DFT results

At the DFT (r2SCAN) level, Hg13Li2Mn2O3 in C2/m, monoclinic shows a formation energy from the elements of -0.7 eV per atom.

At the DFT (r2SCAN) level, AgF6Pt in Cmcm, orthorhombic shows a V/N of 14 A^3/atom.

According to DFT (r2SCAN), KCr3V2S8 in C2/m (remark: the magnetic order is undecided) has a highest magnetic moment on any atom of 2.76 μ_B, a saturation magnetization of 0.31 T, an abs((N_↑ − N_↓)/(N_↑ + N_↓)) at EF of 100 % and an energy by which FM order is favored over the best competing order of -21 meV per magnetic atom.

According to DFT (r2SCAN), YbAuBi in P63mc has a ρ of 12.36 g/cm³, an energy above the convex hull of competing phases of -17 meV atom⁻¹, a cohesive energy (E_coh) of 3.32 eV per atom and a DOS at the Fermi level of 0.25 per eV per atom.

According to r2SCAN+rVV10, RbAgS in P63/mmc has a ρ of 4.75 g/cm³ and a cohesive energy (E_coh) of 3.14 eV per atom.

At the r2SCAN+U level, F6FeRb in R-3, rhombohedral shows a theoretical direct band gap of 2.64 eV.

At the hybrid DFT (HSE06) level, sodium fluoride in Pm-3m, cubic shows a formation energy from the elements of -2.7 eV per atom. When NaF (Fm-3m) is measured, the formation enthalpy is -571 kJ/mol (298 K).

At the hybrid DFT (HSE06) level, K2HfI6 in P-3m1 shows a theoretical band-gap energy of 3.0 eV.